{"compound": "bare W(110)", "system": "reaction Mo(MeCp)(CO)2(NO) → O* + C8H7MoNO2* (Mo(MeCp)(CO)2(NO) = dicarbonyl(methylcyclopentadienyl)(nitrosyl)molybdenum) at a full inhibitor layer of bis(dimethylamino)dimethylsilane (bound by SiMe2(NMe2)2 → SiC4H12N* + C2H6N*; 1.3 per nm²), 1.48 nm² cell", "method": "r²SCAN+rVV10", "remark": "an unconfirmed saddle; the inhibitors move aside, over an unknown barrier", "reacting N-O distance at the transition state [Å]": 1.64, "reacting N-W distance at the transition state [Å]": 2.82, "reacting O-W distance at the transition state [Å]": 3.79}